Simulation summary

Q: What does DD-PBE0 on HSE06 geometries give for Ta on Hf's site next to Y on Hf's site in monoclinic HfO2 (space group P21/c) (charge -1, spin 1/2, about C1 symmetry, nucleus: Hf with 7 O at 2.01 to 2.28 Å, 3.4 Å from the atom with the most spin) (remark: hardly checked against measurements for such a metal; the isotropic part lacks core polarization)?
A: The isotropic ¹⁷⁷Hf hyperfine coupling a is 4.54 MHz and the axial ¹⁷⁷Hf hyperfine coupling b (A∥ = a + 2b) is 0.59 MHz.